Calculated properties

Task: estimate the PBEsol result for ScRhCuAl in F-43m.
Answer: DOS near E<sub>F</sub> (about ±0.2 eV) 0.553 states/eV per atom, ⟨v<sub>F</sub>⟩ 5.366 10⁵ m/s, G<sub>VRH</sub> 49.71 GPa, Hill Young's modulus E<sub>H</sub> 133.8 GPa, c<sub>11</sub> 186.0 GPa and c<sub>12</sub> 124.4 GPa

Q: What does LDA give for a neutral interstitial boron atom in VCoPt<sub>14</sub> in P4/mmm (32-atom cell, μ<sub>i</sub> = μ<sub>i</sub>(pure element)) (remark: doubtful: it includes the strain energy of another functional's geometry)?
A: The ΔE<sub>f</sub> is -0.73 eV.

Task: estimate the r2SCAN result for a neutral vacant palladium site (next to 2 Mg, 4 Mn and 6 Pd) in MgMn<sub>2</sub>Pd<sub>5</sub> in I4/mmm (32-atom simulation cell).
Answer: DOS near E<sub>F</sub> (about ±0.4 eV) 0.319 states/eV per atom, total spin magnetic moment of the cell 0.065 Bohr magnetons and largest single-site spin moment (m<sub>max</sub>) 4.241 Bohr magnetons

Task: estimate the SevenNet-l3i5 (machine-learned potential) result for phosphorus substituting for oxygen in YCu<sub>3</sub>O<sub>4</sub> in Pm-3n (1/16 substitution).
Answer: substitutional energy 3.48 eV